{"compound": "monoclinic Ag4 Ba3 Se6 Sr1", "space_group": "Cm", "system": "biaxially strained by -1.5% in the (100) plane", "method": "PBEsol", "remark": "without LO-TO splitting", "top zone-centre optical mode [cm^-1]": 180}
{"compound": "cubic F6 Pd1 Sr1", "space_group": "Fm-3m", "system": "biaxially strained by +1% in the (001) plane", "method": "PET-MAD-S 1.6 (machine-learned potential)", "remark": "without LO-TO splitting", "top zone-centre optical mode [cm^-1]": 594}